[HISS] TiCu5 (F-43m): DOS within ~0.2 eV of E_F = 0.452 states/eV per atom
[r2SCAN meta-GGA] rhombohedral CsLaSTe (R3m): atomic volume = 38 Å3/atom